When Fm-3m LaTe(100) on Fm-3m TaN(100), fit 2 is calculated with r2SCAN+rVV10, the work of separation is 1.18 J/m², the shortest distance across is 2.55 Å and the contact potential is -0.373 eV. When calcium(110) grown on beryllium telluride (110) is calculated with r2SCAN+rVV10 (remark: this method failed a lab check: work of separation), the work of separation is 1.24 J/m². We ran r2SCAN+rVV10 on lithium bromide (100) grown on barium oxide (100) and found that its work of separation is 0.479 J/m², its shortest distance across is 2.18 Å and its interface dipole is 3.66 eV. We ran r2SCAN+rVV10 on ScPtSb(100) grown on strontium titanate (100), coincidence cell 2 and found that its work of separation is 1.18 J/m², its shortest distance across is 2.05 Å and its interface dipole is 0.400 eV. When Pm-3m TmIn3(111) on P-3m1 HfSe2(0001) is calculated with r2SCAN+rVV10 (remark: this method failed a lab check: work of separation), the work of separation is 0.508 J/m². When TmTl(111) grown on ThCu2P2(0001) is calculated with r2SCAN+rVV10 (remark: this method failed a lab check: work of separation), the work of separation is 1.79 J/m². We ran r2SCAN+rVV10 on rhodium(111) on an orthorhombic perovskite-structured sodium tantalate (120) substrate (remark: this method failed a lab check: a work of adhesion's change between two substrates) and found that its work of separation is 1.20 J/m², its work of adhesion (at most twice the metal's surface energy) is 1.20 J/m² and its contact angle is 123 degrees. We ran r2SCAN+rVV10 on Rb2Se3(010) grown on silicon(110), coincidence cell 3 and found that its work of separation is 0.797 J/m², its shortest distance across is 2.40 Å and its interface dipole is -2.98 eV. When yttrium fluoride (101) grown on KHoS2(0001) is calculated with r2SCAN+rVV10, the work of separation is 0.548 J/m², the shortest distance across is 2.41 Å and the interface dipole is 3.60 eV. When Pm-3m VIr3(100) on Fm-3m HfC(100) is calculated with r2SCAN+rVV10, the work of separation is 3.72 J/m², the shortest distance across is 2.08 Å and the contact potential is 1.31 eV. When YCu5(11-21) grown on tungsten disilicide (101) is calculated with r2SCAN+rVV10, the work of separation is 3.26 J/m², the shortest distance across is 2.28 Å and the contact potential is -1.15 eV. We ran r2SCAN+rVV10 on titanium monosilicide (001) grown on dicobalt boride (110) and found that its work of separation is 3.89 J/m², its shortest distance across is 2.21 Å and its contact potential is -0.803 eV. When magnesium fluoride (110) grown on InGaAs2(100) [zincblende (110)] is calculated with r2SCAN+rVV10, the work of separation is 0.302 J/m², the shortest distance across is 2.36 Å and the interface dipole is 0.169 eV. When MgO2H2(0001) grown on gallium arsenide (111)B is calculated with r2SCAN+rVV10, the work of separation is 0.729 J/m², the shortest distance across is 2.00 Å and the interface dipole is -3.95 eV. When R-3m Y2C(0001) on Fm-3m PbF2(111) is calculated with r2SCAN+rVV10 (remark: this method failed a lab check: work of separation), the work of separation is 2.98 J/m². We ran r2SCAN+rVV10 on KGa3(110) grown on indium phosphide (111)A, coincidence cell 2 and found that its work of separation is 1.23 J/m², its shortest distance across is 2.43 Å and its interface dipole is -1.94 eV. When barium zirconate (110) grown on barium stannate (110), coincidence cell 2 is calculated with r2SCAN+rVV10, the work of separation is 3.41 J/m², the shortest distance across is 2.05 Å and the interface dipole is -0.254 eV. We ran r2SCAN+rVV10 on hexagonal cadmium sulfide (10-10) grown on magnesium fluoride (110) and found that its work of separation is 0.871 J/m², its shortest distance across is 2.29 Å and its interface dipole is -0.382 eV. When platinum(100) grown on titanium aluminide (001), coincidence cell 2 is calculated with r2SCAN+rVV10, the work of separation is 7.52 J/m², the shortest distance across is 2.69 Å and the contact potential is 1.12 eV. We ran r2SCAN+rVV10 on aluminum(111) grown on ScPd3(111) and found that its work of separation is 3.88 J/m², its shortest distance across is 2.53 Å and its contact potential is -0.419 eV. We ran r2SCAN+rVV10 on Fd-3m Ge(100) on Cmce Ba2PdF6(100) and found that its work of separation is 0.839 J/m², its shortest distance across is 1.92 Å and its interface dipole is 0.835 eV. When Co2AlSi2(0001) grown on monoclinic bismuth vanadate (11-1) is calculated with r2SCAN+rVV10 (remark: this method failed a lab check: work of separation), the work of separation is 1.06 J/m². When Ca3Ti2O7(100) grown on samarium oxysulfide (01-11) is calculated with r2SCAN+rVV10, the work of separation is 1.12 J/m², the shortest distance across is 2.22 Å and the interface dipole is -1.46 eV. When diyttrium carbide (0001) grown on Sb2Te(0001) is calculated with r2SCAN+rVV10, the work of separation is 2.19 J/m², the shortest distance across is 2.98 Å and the contact potential is -0.364 eV.